When a neutral vacancy on the Hg sublattice (V_Hg) (site 2 of 2) in MgCdHgS3 (#8) (24-atom supercell, referenced to the pure elements) is calculated with DFT-PBEsol (remark: doubtful), the defect formation enthalpy ΔH_f is 3.15 eV.

We ran PET-OMat-S (machine-learned potential) on a Se atom occupying a P lattice site (Se_P) in Cd2GeSiP4 (#82) (1 in every 20 substituted) and found that its ΔE_sub is 0.00 eV.

We ran DFT-r2SCAN on Sr2AgZn(110) surface (#123) (film 5.4 angstroms in thickness) and found that its mean nearest-neighbour distance is 3.152 Å, its extent of the slab's atomic coordinates along the surface normal is 2.976 Å and its shortest interatomic distance is 3.147 Å.

When a Ga atom occupying a Pt lattice site (Ga_Pt) in Fe3PtNi4 (#139) (1 in every 4 substituted) is calculated with DFT-r2SCAN, the ΔE_sub is 0.26 eV.